First-principles data

compound & space group & theory & bulk modulus (Reuss bound) at room temperature calculated with r²SCAN [GPa] \\
\hline
YNaRb2F6 & No. 87 & r2SCAN+rVV10, Reuss's bound at 300 K & 38 \\